Calculated properties

We ran DFT (r2SCAN) on a Ta(0001) slab (space group P63/mmc) (film thickness 9.3 Å) and found that its near-Fermi-level density of states (DOS, window half-width ≈ 0.2 eV) is 1.165 states/eV per atom.